Simulation summary

[HISS] interstitial H in amorphous In-Zn oxide (In:Zn = 1:1), 28 sampled sites that can trap electrons, Fermi level at the conduction band minimum (remark: a learned potential made the glass): fraction of sites with stable charge state +1 = 96 %, fraction of sites with stable charge state -1 = 4 %
[r2SCAN] H at an O vacancy site in amorphous In Zn oxide with In and Zn in the atomic ratio 1:5, Fermi level at the conduction band minimum (CBM), statistics over 17 possible electron trap sites (remark: a learned potential made the glass; not checked against measurements): fraction of sites with stable charge state +1 = 100 %
[HISS] an O vacancy holding one H in amorphous In-Ga-Zn oxide (In:Ga:Zn = 2:1:3), 19 sampled sites that can trap electrons, Fermi level at the conduction band minimum (remark: a learned potential made the glass; not checked against measurements): fraction of sites with stable charge state +1 = 95 %, fraction of sites with stable charge state -1 = 5 %
[HISS] H_O (one H on an O site) in amorphous In-Sn-Zn oxide with In:Sn:Zn = 3:1:2, Fermi level at the conduction band minimum (CBM), statistics over 11 possible electron trap sites (remark: a learned potential made the glass; not checked against measurements): fraction of sites with stable charge state +1 = 100 %